r2SCAN+rVV10 with HSE06 band edges run on Fm-3m CdO(100) on a P-6m2 InSe(0001) substrate finished: hole barrier from the film into the substrate = 0.23 eV, electron barrier from the substrate into the film = 0.01 eV
r2SCAN+rVV10 run on Pd(001) on YF3(010) (remark: this method failed a lab check: a work of adhesion's change between two substrates) finished: work of separation (WoS) = 0.52 J m-2, adhesion work (no more than twice the surface energy of the metal) = 0.52 J m-2, θc = 139 degrees
r2SCAN+rVV10 with dielectric-dependent hybrid r2SCAN band edges run on F-43m InP(110) on an I-42d CuGaTe2(110) substrate (remark: this method missed its lab check) finished: electron barrier from the substrate into the film = -0.40 eV
r2SCAN+rVV10 with HSE06 band edges run on F-43m CdSe(110) on a P-4m2 AlInAs2(100) [zincblende (110)] substrate, lattice match 3 (remark: this method missed its lab check) finished: hole barrier from the film into the substrate = -0.75 eV, electron barrier from the substrate into the film = -0.75 eV